Formula	Symmetry	Case	Functional	Remark	Result
Hf2N2O	I4/mmm	Se substituting for N, 1 in 10	r2SCAN	-	unit cell dimension a 4.119 Å; c 10.69 Å; mean distance between the dopant and its 4 nearest neighbours 2.469 Å; per-atom volume change ΔV/V0 5.782 %
La5IrGa2	Pbam, #55	-	r2SCAN	-	unit cell dimension a 8.124 Å; lattice parameter b 12.28 Å; c 4.782 Å
Hf2Cr3Ir	P63/mmc, #194	-	r2SCAN	-	unit cell dimension a 4.934 Å; c 8.538 Å
brownmillerite-type dicalcium aluminate	-	substitutional selenium on the aluminum site (Se_Al) (4-fold site), sublattice concentration 1/8	HSE06	-	unit cell dimension a 14.87 Å; lattice parameter b 5.317 Å; c 5.228 Å; mean distance between the dopant and its 4 nearest neighbours 2.051 Å; per-atom volume change ΔV/V0 1.759 %
Ga3NP2	Imm2, #44	substitutional antimony on the phosphorus site (Sb_P), sublattice concentration 1/10	r2SCAN	-	unit cell dimension a 3.666 Å; lattice parameter b 11.05 Å; c 5.133 Å; mean distance between the dopant and its 4 nearest neighbours 2.532 Å; per-atom volume change ΔV/V0 2.594 %
BaCd2	Imma	Sr substituting for Ba, 1 in 8	r2SCAN	-	unit cell dimension a 5.255 Å; lattice parameter b 8.439 Å; c 8.523 Å; mean distance between the dopant and its 16 nearest neighbours 3.808 Å; per-atom volume change ΔV/V0 -1.063 %
Ir2CoAl	-	slab model of the (11-20) surface, thickness ≈ 8 Å	PBEsol	-	unit cell dimension a 4.694 Å; lattice parameter b 8.232 Å; mean distance to the closest neighbouring atom 2.455 Å; thickness d from the bottommost to the topmost atom 7.035 Å
Cd3Hg4STe6	P1, #1	substitutional zinc on the mercury site (Zn_Hg) (site 2 of 4), sublattice concentration 1/8	r2SCAN	-	unit cell dimension a 4.559 Å; lattice parameter b 7.887 Å; c 13.60 Å; mean distance between the dopant and its 4 nearest neighbours 2.659 Å; per-atom volume change ΔV/V0 -1.524 %
ordered ZnS0.625Te0.375	Cm, #8	substitutional aluminum on the zinc site (Al_Zn) (site 6 of 8), dopant: Al, 12.5%	r2SCAN	doubtful	unit cell dimension a 27.10 Å
1T-titanium disulfide	P-3m1, #164	substitutional tin on the sulfur site (Sn_S), sublattice concentration 1/18	r²SCAN+rVV10	-	unit cell dimension a 3.394 Å; c 5.776 Å; mean distance between the dopant and its 3 nearest neighbours 2.775 Å; per-atom volume change ΔV/V0 -0.323 %
niobium oxide arsenate (NbAsO5)	P4/n, #85	-	r2SCAN	-	unit cell dimension a 6.570 Å; c 4.082 Å
MoSSe	Pnnm	As substituting for Se, 1 in 8	r²SCAN+D3(BJ)	-	unit cell dimension a 5.610 Å; lattice parameter b 12.52 Å; c 3.244 Å; mean distance between the dopant and its 3 nearest neighbours 2.523 Å; per-atom volume change ΔV/V0 -1.093 %